Simulation summary

## amorphous In-Zn oxide (In:Zn = 1:3), O atom (bonded to 3 In and 1 Zn at 1.95 to 2.32 Å), defect-free, quenched sample 7
LAK on r²SCAN geometries results
remark: such values missed their lab check; a learned potential made the glass
C_Q (e²qQ/h) of ¹⁷O: 2.04 MHz

## a-In–Ga–Zn–O with cation ratio In:Ga:Zn = 1:3:6, O atom (bonded to 2 Ga and 1 Zn; 4.00 Å from the defect) at an O vacancy holding one H (charge +1; as H on metal; the missing O was bonded to 1 Ga and 3 Zn; nearest metals Zn at 1.6 Å, Ga at 2.3 Å, Zn at 2.5 Å, Ga at 3.0 Å and Zn at 3.2 Å)
HSE06 on r²SCAN geometries results
remark: such values missed their lab check; a learned potential made the glass
C_Q (e²qQ/h) of ¹⁷O: 5.49 MHz

## gaseous PH2(OH), name: hydroxyphosphine
G0W0@ωB97X-D3(BJ)//ωB97X-D3(BJ) results
remark: not checked against measurements
binding energy of occupied level 6 counted down from the HOMO, degenerate levels counted once: 21.1 eV
binding energy of occupied level 7 counted down from the HOMO, degenerate levels counted once: 32.2 eV

## solid Cr(C14H17)2 (C14H17 has SMILES Cc1cc2c(C)c(C)c(C)c(C)c2[cH-]1), molecular crystal, space group C2/c, 2 formula units per primitive cell
r²SCAN-D4//rev-vdW-DF2 results
remark: the same calculation in rev-vdW-DF2 missed its lab check on differences between like compounds
static sublimation energy without vibrational contributions: 137.5 kJ mol⁻¹
Δ_subH at 298 K (approximated by static Δ_subE − 2RT): 132.6 kJ mol⁻¹
D4 contribution to ΔE_sub (static): 98.6 kJ mol⁻¹

## α-cristobalite SiO2 (101) with silanol number α_OH = 4.9 nm⁻² (single silanols), C atom (in a molecule with no bond to the surface; bonded to 3 H and C; one of 2 alike) of intact adsorbed HNEt2, at a coverage of 0.61/nm²
PBEsol ΔSCF on r²SCAN+rVV10 geometries results
remark: its lab check passed, but had no case like this; at best metastable, as a reacted form is lower
C 1s BE (vs. E_vac of the adsorbate-free surface, one-point calibration to experiment): 290.48 eV

## amorphous Ga-Zn oxide (Ga:Zn = 5:1), Zn atom (bonded to 4 O; 3.21 Å from the defect) at interstitial H (charge -1; as a hydroxyl; nearest metals Ga at 2.4 Å, Ga at 2.6 Å, Zn at 2.7 Å, Ga at 3.0 Å and Ga at 3.2 Å)
HSE06 on r²SCAN geometries results
remark: such values missed their lab check; a learned potential made the glass; metals trap two of the electrons; includes a lasting rearrangement of the glass
C_Q(⁶⁷Zn): -24.4 MHz

## cubic RhAl intermetallic (Pm-3m), molybdenum diffusion by exchange with a vacancy, Al-site substitutional–vacancy pair, vacancy also on the Al site
optB86b-vdW on r²SCAN geometries results
remark: not checked against measurements
solute–vacancy binding energy (positive = attractive): 0.07 eV

## monoclinic HfO2(-111) hydroxylated to 2.3 bridged and 2.3 terminal OH groups/nm², I atom (in I3Si; bonded to Si; one of 2 alike) of reacted SiI4 (split into I3Si (on Hf and O) and I (on Hf)), at a coverage of 0.76/nm²
r²SCAN+rVV10 results
remark: other products may be lower
I-Si bond distance: 2.42 Å
height above the topmost non-hydrogen atom of the adsorbate-free surface: 1.7 Å